Calculated properties

orthorhombic CrCoP2 (space group Pmc21), neutral Co antisite on the P site (CoP) (next to 2 Co, 4 Cr and 2 P), supercell size: 32 atoms / r2SCAN / density of states within about 0.4 eV of the Fermi energy: 0.453 states/eV per atom / spin polarization ratio near the Fermi energy: -21.30 % / net spin magnetisation per cell: 14.61 Bohr magnetons / largest on-site spin moment: 1.926 Bohr magnetons
YGa6 (space group P4/nbm) / HISS / density of states within about 0.4 eV of the Fermi energy: 0.123 states/eV per atom
Ti2CoNi3Al10 (space group Amm2) / HSE06 / density of states within about 0.4 eV of the Fermi energy: 0.236 states/eV per atom / ΔE_mix vs. I4/mmm TiNi2Al5 and I4/mmm TiCo2Al5: 4.011 meV atom⁻¹
rhombohedral VHf4C5 (space group R-3m), neutral Hf vacancy defect (Va_Hf) (site 1 of 2), supercell size: 30 atoms / HSE06 / density of states within about 0.4 eV of the Fermi energy: 0.307 states/eV per atom
trigonal Al3Ru6TaTi2 (space group P-3m1), neutral Al vacancy defect (VAl) (site 1 of 2), supercell size: 36 atoms / vdW-DF-cx / density of states within about 0.4 eV of the Fermi energy: 0.749 states/eV per atom
Zr5Sn3Si (space group P63/mcm), In substituting for Sn, 1 in 12 / HSE06 / density of states within about 0.4 eV of the Fermi energy: 0.489 states/eV per atom
hexagonal AlTi2 (space group P63/mmc), neutral Ti vacancy defect (VTi) (14-fold site), supercell size: 36 atoms / r2SCAN / density of states within about 0.4 eV of the Fermi energy: 0.935 states/eV per atom
BaSr3Pd (space group Pm-3m), Cs substituting for Ba, 1 in 8 / HSE06 / density of states within about 0.4 eV of the Fermi energy: 0.735 states/eV per atom
AlB3N3As (space group Pm), S substituting for N (site 3 of 3), 1 in 12 / TM / density of states within about 0.4 eV of the Fermi energy: 0.182 states/eV per atom
HfNbSn2S8 (space group P3m1), Bi substituting for Sn (site 2 of 2), 1 in 6 / PBEsol / density of states within about 0.4 eV of the Fermi energy: 0.246 states/eV per atom
orthorhombic PtIrRu4W2 (space group Amm2) / SCAN+rVV10 / density of states within about 0.4 eV of the Fermi energy: 0.483 states/eV per atom
hexagonal Nb6CN5 (space group P-6m2), P on the N site (PN) (site 2 of 3), site fraction 1/20 / HSE06 / density of states within about 0.4 eV of the Fermi energy: 0.219 states/eV per atom
GaAlSb2 (space group C222), Te substituting for Sb, 16.7% Te / PBEsol / density of states within about 0.4 eV of the Fermi energy: 0.382 states/eV per atom
orthorhombic GaCrMn (space group Fmm2) / LDA / density of states within about 0.4 eV of the Fermi energy: 0.731 states/eV per atom
trigonal WNb4C2N3 (space group P3m1), O on the C site (OC) (site 1 of 2), site fraction 1/8 / r2SCAN / density of states within about 0.4 eV of the Fermi energy: 0.256 states/eV per atom
Zr5Te6 (space group P-3m1) / LDA / density of states within about 0.4 eV of the Fermi energy: 0.631 states/eV per atom
trigonal Hf8C3As2N3 (space group P-3m1), O on the N site (ON) (site 1 of 2), doped with 11.1% oxygen / PBEsol / density of states within about 0.4 eV of the Fermi energy: 0.242 states/eV per atom
tetragonal Sn2GaIn9 (space group P4/mmm), neutral In antisite on the Sn site (InSn), supercell size: 24 atoms / r2SCAN / density of states within about 0.4 eV of the Fermi energy: 0.465 states/eV per atom
hexagonal Ti4GeN3 (space group P63/mmc), C on the N site (CN) (site 1 of 2), doped with 16.7% carbon / LDA / density of states within about 0.4 eV of the Fermi energy: 0.423 states/eV per atom
orthorhombic Au2Ti3Zr3 (space group Pmm2), neutral Ti antisite on the Zr site (TiZr) (site 1 of 2), supercell size: 32 atoms / PBEsol / density of states within about 0.4 eV of the Fermi energy: 1.090 states/eV per atom
rhombohedral SnGe8Si (space group R3m) / r2SCAN / density of states within about 0.4 eV of the Fermi energy: 0.039 states/eV per atom
tetragonal Cu2PuSi2 (space group I4/mmm), Ag on the Cu site (AgCu), site fraction 1/10 / PBEsol (remark: not the ground state) / density of states within about 0.4 eV of the Fermi energy: 1.407 states/eV per atom / spin polarization ratio near the Fermi energy: 80.54 % / net spin magnetisation per cell: 25.48 Bohr magnetons / largest on-site spin moment: 4.748 Bohr magnetons
rhombohedral Al3Ag3Co (space group R3m) / PBEsol / density of states within about 0.4 eV of the Fermi energy: 0.530 states/eV per atom / spin polarization ratio near the Fermi energy: -28.11 % / largest on-site spin moment: 0.990 Bohr magnetons
MnGa2SbO8 (space group Cmmm), In substituting for Ga, 1 in 4 / r2SCAN+rVV10 / density of states within about 0.4 eV of the Fermi energy: 0.302 states/eV per atom / spin polarization ratio near the Fermi energy: 69.18 % / net spin magnetisation per cell: 4.03 Bohr magnetons / largest on-site spin moment: 2.451 Bohr magnetons
Ta3Nb3As2P4 (space group Imm2), neutral P vacancy (site 1 of 4), 48-atom cell / HSE06 / density of states within about 0.4 eV of the Fermi energy: 0.196 states/eV per atom
rhombohedral Co3Y2Ge (space group R-3m) / LDA (remark: doubtful: the cells may be in different spin or electronic states, so their differences needn't come from the stated change) / density of states within about 0.4 eV of the Fermi energy: 1.113 states/eV per atom
tetragonal Zn4NiRh3 (space group P4/mmm), Ga on the Zn site (GaZn) (14-fold site), doped with 12.5% gallium / HISS / density of states within about 0.4 eV of the Fermi energy: 0.286 states/eV per atom
orthorhombic Pd2W (space group Immm), neutral Pd vacancy defect (VPd), supercell size: 27 atoms / r2SCAN / density of states within about 0.4 eV of the Fermi energy: 0.561 states/eV per atom
hexagonal InZnLa (space group P63mc), Sn on the In site (SnIn), site fraction 1/8 / r2SCAN+rVV10 / density of states within about 0.4 eV of the Fermi energy: 0.378 states/eV per atom
IrAl₃ (space group P6₃/mmc), Ir-site Bi, 25% Bi-doped / vdW-DF3-opt1 / density of states within about 0.4 eV of the Fermi energy: 0.271 states/eV per atom
hexagonal Pd5Ir (space group P-6m2), Ag on the Pd site (AgPd) (site 2 of 3), site fraction 1/45 / HSE06 / density of states within about 0.4 eV of the Fermi energy: 1.237 states/eV per atom
rhombohedral tantalum disulphide (space group R-3m), Ru on the Ta site (RuTa), doped with 12.5% ruthenium / vdW-DF-cx / density of states within about 0.4 eV of the Fermi energy: 0.362 states/eV per atom